Formula  System  Functional  Remark  ¹⁷O NMR quadrupolar coupling parameter C_Q [MHz]  Electric field gradient asymmetry parameter
a-InGaZnO4  O atom (bonded to 1 In, 1 Ga and 1 Zn at 1.84 to 2.07 Å), non-defective cell, melt-quench realization 2  r2SCAN meta-GGA  such values missed their lab check; a learned potential made the glass  4.36  0.25